Calculated properties

ZrNbO4 in R-3m, -2.25% uniaxial strain along [11-20], other dimensions held / PET-OMat-S (machine-learned potential) / energy relative to the unstrained cell 6.889 meV/atom / uniaxial stress, positive in tension -9.451 GPa
NbOCl₃ in P4₂/mnm, -3.6% biaxial strain in (001), no Poisson relaxation / PET-OMAD-S+D3(BJ) (machine-learned potential) / energy relative to the unstrained cell 7.110 meV/atom / mean in-plane stress, positive in tension -1.765 GPa